Ge$_{3}$S$_{2}$SnTe$_{2}$ (space group No. 166); MACE-MPA-0 (machine-learned potential); elastic stiffness coefficient c$_{44}$: 39.80 GPa; ν$_{H}$: 0.300; polycrystalline P-wave velocity: 4.000 km s⁻¹; aggregate shear-wave velocity V$_{S}$: 2.139 km s⁻¹; Debye temperature Θ$_{D}$ from the average sound velocity: 243.9 K